Computed values

Task: estimate the one-shot HSE06 on r2SCAN+rVV10 orbitals and geometries result for an unsupported (100) nanosheet comprising 6 cationic layers of orthorhombic Pca21-ZrO2 (polar axis along c, under -1.5% biaxial strain, clean surfaces) (remark: not checked against measurements).
Answer: γ_surf (mean of both faces, relative to the equally strained crystal) 1.39 J/m2, energy relative to the unstrained bulk monoclinic (P21/c) phase 441.5 meV per cation and ΔE_bulk of the parent crystal at the same strain vs. the strain-free m-phase (P21/c) 81.4 meV per cation